Computed values

Task: estimate the r²SCAN result for Si3Ge (P-4m2) doped with lead to 7.5×10²⁰ cm⁻³ (2.08% of the silicon sites) (chemically ordered alloy, supercell of neutral dopants, mm2 dopant site with 2 Si and 2 Ge nearest neighbors, lattice constants from undoped r2SCAN) (remark: not checked against measurements; another form is close in energy, and other methods may prefer it).
Answer: mean Pb nearest-neighbour bond length 2.598 Å, shortest Pb nearest-neighbor distance 2.581 Å, largest distance from Pb to a nearest neighbor 2.615 Å, distance of Pb from the ideal lattice position 0.00 Å, average nearest-neighbor distance of the replaced atom in the undoped crystal 2.379 Å and mean normal strain (εxx + εyy + εzz)/3 on freeing the cell 0.378 %